Task: estimate the r2SCAN+rVV10 result for the reaction NH3(g) → NH2* + H* (dissociative adsorption; NH2 goes to the Ga atom and H to the As atom) at two bonded surface atoms (bare Ga and bare As) on clean GaAs (110) (1.35 nm² cell).
Answer: Bader charge of the reacting As atom at the transition state -0.61 e, Bader charge of the reacting Ga atom at the transition state 0.99 e, Bader charge of the reacting N atom at the transition state -1.21 e and Bader charge of the reacting H atom at the transition state 0.10 e

Task: estimate the r2SCAN+rVV10 result for the reaction PH3(g) → PH2* + H* (dissociative adsorption; PH2 goes to the In atom and H to the As atom) at two bonded surface atoms (bare In and bare As) on clean GaAs (110) (1.35 nm² cell).
Answer: Bader charge of the reacting As atom at the transition state -0.64 e, Bader charge of the reacting In atom at the transition state 0.82 e, Bader charge of the reacting P atom at the transition state 0.80 e and Bader charge of the reacting H atom at the transition state 0.02 e